{"compound": "ordered NiAs0.5P0.5 (001) surface", "space_group": "P21/c", "system": "slab: large", "method": "learned potential, on a structure that it relaxed and DFT didn't", "MLIP adsorption energy of H (MLIP-relaxed structure, no DFT relaxation) [eV]": -0.22, "MLIP adsorption energy of S (MLIP-relaxed structure, no DFT relaxation) [eV]": -0.30, "adsorption energy of H relative to that of S from a machine-learned potential, on a structure relaxed with that potential rather than DFT [eV]": 0.08}
{"compound": "Al2Ag2Te3Se (101) surface", "space_group": "C2", "method": "learned potential, on a structure that it relaxed and DFT didn't", "MLIP adsorption energy of H (MLIP-relaxed structure, no DFT relaxation) [eV]": 0.30, "adsorption energy of NH3 predicted by a machine-learned interatomic potential on its own optimized structure, with no DFT optimization [eV]": -1.73, "MLIP-predicted ΔE_H* − ΔE_NH3* on a structure relaxed with the MLIP only [eV]": 2.03}
{"compound": "Ir3PtSn4", "space_group": "P21/c", "system": "(101) surface, slab: large", "method": "learned potential, on a structure that it relaxed and DFT didn't", "MLIP adsorption energy of H (MLIP-relaxed structure, no DFT relaxation) [eV]": -0.78, "MLIP adsorption energy of S (MLIP-relaxed structure, no DFT relaxation) [eV]": -1.03, "adsorption energy of H relative to that of S from a machine-learned potential, on a structure relaxed with that potential rather than DFT [eV]": 0.25}
{"compound": "Pd4P5S3", "space_group": "P21", "system": "(010) surface, slab: large", "method": "learned potential, on a structure that it relaxed and DFT didn't", "MLIP adsorption energy of H (MLIP-relaxed structure, no DFT relaxation) [eV]": -1.05, "MLIP adsorption energy of S (MLIP-relaxed structure, no DFT relaxation) [eV]": -0.22, "adsorption energy of H relative to that of S from a machine-learned potential, on a structure relaxed with that potential rather than DFT [eV]": -0.84}
{"compound": "VNb2S4 (001) surface", "space_group": "P21/m", "system": "slab: large", "method": "learned potential, on a structure that it relaxed and DFT didn't", "MLIP adsorption energy of H (MLIP-relaxed structure, no DFT relaxation) [eV]": -0.94, "MLIP adsorption energy of N (MLIP-relaxed structure, no DFT relaxation) [eV]": -1.53, "adsorption energy of H relative to that of N from a machine-learned potential, on a structure relaxed with that potential rather than DFT [eV]": 0.60}
{"compound": "TaTi3C4 (100) surface", "space_group": "Pm-3m", "system": "slab: large", "method": "learned potential, on a structure that it relaxed and DFT didn't", "MLIP adsorption energy of H (MLIP-relaxed structure, no DFT relaxation) [eV]": -0.31}
{"compound": "Al4GaRu4Ge (100) surface", "space_group": "Pmma", "method": "learned potential, on a structure that it relaxed and DFT didn't", "MLIP adsorption energy of H (MLIP-relaxed structure, no DFT relaxation) [eV]": -0.64, "adsorption energy of CO predicted by a machine-learned interatomic potential on its own optimized structure, with no DFT optimization [eV]": -2.13, "MLIP-predicted ΔE_H* − ΔE_CO* on a structure relaxed with the MLIP only [eV]": 1.49}
{"compound": "Ga9Ni3Y (10-10) surface", "space_group": "R32", "system": "slab: large", "method": "learned potential, on a structure that it relaxed and DFT didn't", "MLIP adsorption energy of H (MLIP-relaxed structure, no DFT relaxation) [eV]": -0.28, "MLIP adsorption energy of S (MLIP-relaxed structure, no DFT relaxation) [eV]": -1.88, "adsorption energy of H relative to that of S from a machine-learned potential, on a structure relaxed with that potential rather than DFT [eV]": 1.61}